First-principles data

PBE gives gallium at the bismuth position (Ga_Bi) in C15 Au₂Bi (1 in 8) a cell parameter a of 8.056 Å, a mean dopant-site bond length (CN = 16) of 3.355 Å and a lattice volume change on a per-atom basis of -0.943 %. rev-vdW-DF2 gives FeBiSbTe4 [R3m] a cell parameter a of 4.220 Å, a c-axis length of 40.62 Å, a volumetric mass density of 7.135 g/cm³, an average distance from each atom to its closest neighbor of 2.934 Å and a mean interlayer distance of 13.54 Å.